1. CdZnSe2(010) (Pmn21, No. 31), outermost layer CdSe, subsurface CdSe, from the bulk band edges: HSE06 electron affinity 4.28 eV
2. Ca2NiWO6 (P21/c), (010) surface, ending in O over O, from the bulk band edges: HSE06 electron affinity 3.20 eV
3. full-Heusler Fe2TiSi(111), outermost layer Fe, subsurface Si, from the bulk band edges: r²SCAN electron affinity 3.19 eV
4. ZnMnS2(10-10) (P3m1, No. 156), outermost layer MnS, subsurface ZnS, from the bulk band edges: HSE06 electron affinity 3.18 eV
5. NiMnF6(0001) (R-3, No. 148), outermost layer half a plane of Ni, subsurface 3 F, from the bulk band edges: HSE06 electron affinity 7.43 eV
6. stibivanite-2O (VSb2O5), (010) facet, outermost layer O, subsurface Sb, from the bulk band edges: r2SCAN+U electron affinity 3.30 eV
7. cubic K2Sn2O3(100), outermost layer O, subsurface Sn4O2, from the bulk band edges: r²SCAN (remark: The ionisation energy lies outside the usual range, so it may be wrong) electron affinity 1.88 eV
8. K3BAs2 (C2/c), (110) surface, ending in As over K, from the bulk band edges: r2SCAN+rVV10 electron affinity 1.95 eV
9. calciborite (CaB2O4) (Pccn, No. 56), (010) facet, outermost layer O, subsurface Ca, from the bulk band edges: r²SCAN electron affinity 0.08 eV
10. CsReO4 (Pnma), (101) surface, ending in O over O, Re, O, ReO2, 2 O and Cs, from the bulk band edges: r²SCAN electron affinity 3.96 eV
11. Sn2GeF8(100) (C2/m, No. 12), outermost layer Sn, subsurface 3 F, from the bulk band edges: r2SCAN+rVV10 electron affinity 2.60 eV
12. BaCu(SeO3)2(100) (Pmn21, No. 31), outermost layer Cu, subsurface 2 O, from the bulk band edges: HSE06 electron affinity 3.85 eV
13. AuPS4(01-1) (P-1, No. 2), outermost layer S, subsurface S and S, from the bulk band edges: r2SCAN+rVV10 electron affinity 4.80 eV
14. MoO3(110) (Pna21, No. 33), outermost layer 2 O, subsurface Mo2O3, from the bulk band edges: HSE06 electron affinity 5.72 eV; vs measured: MoO3 (Pnma): electron affinity = 6.4 eV
15. ilmenite-type MnGeO3(01-12) (R-3, No. 148), outermost layer O, subsurface O and Mn, from the bulk band edges: HSE06 electron affinity 2.84 eV
16. KAsF6(14-50) (R-3, No. 148), outermost layer F, subsurface F, F and KAs, from the bulk band edges: r²SCAN electron affinity 3.69 eV